Simulation summary

- Y2MgZrO6 (yttrium magnesium zirconium oxide) (P21/c): G₀W₀@r2SCAN, before the exciton calculated band gap by G0W0, before the exciton 6.83 eV
- AlSiTe (R-3m): G₀W₀@r2SCAN, before the exciton calculated band gap by G0W0, before the exciton 2.06 eV
- C14H12N4S2F2 (P-1): G₀W₀@r2SCAN, before the exciton calculated band gap by G0W0, before the exciton 5.23 eV
- BaSrSi4O4N4 (P1): G₀W₀@r2SCAN, before the exciton calculated band gap by G0W0, before the exciton 6.65 eV
- C7H7N2SBr (C2/c): G₀W₀@r2SCAN, before the exciton calculated band gap by G0W0, before the exciton 5.68 eV
- Ga2Si2O7 (P21/c): G₀W₀@r2SCAN, before the exciton calculated band gap by G0W0, before the exciton 7.10 eV
- MgB2O4 (I-4): G₀W₀@r2SCAN, before the exciton calculated band gap by G0W0, before the exciton 10.17 eV
- CaSi7N10 (Pc): G₀W₀@r2SCAN, before the exciton calculated band gap by G0W0, before the exciton 5.77 eV
- HfTiO4 (P21212): G₀W₀@r2SCAN, before the exciton calculated band gap by G0W0, before the exciton 4.53 eV
- Ca2ZnO3 (calcium zinc oxide) (Cmc21): G₀W₀@r2SCAN, before the exciton calculated band gap by G0W0, before the exciton 4.65 eV
- Cs2HfO3 (Cmcm): G₀W₀@r2SCAN, before the exciton calculated band gap by G0W0, before the exciton 6.16 eV
- Cd2WMoO8 (cadmium tungsten molybdenum oxide) (I-4): G₀W₀@r2SCAN, before the exciton calculated band gap by G0W0, before the exciton 4.53 eV
- AlSiCN (P3m1): G₀W₀@r2SCAN, before the exciton calculated band gap by G0W0, before the exciton 4.92 eV
- RaSiO3 (P-1): G₀W₀@r2SCAN, before the exciton calculated band gap by G0W0, before the exciton 6.56 eV
- CsLuCdTe3 (cesium lutetium cadmium telluride) (Cmcm): G₀W₀@r2SCAN, before the exciton calculated band gap by G0W0, before the exciton 2.81 eV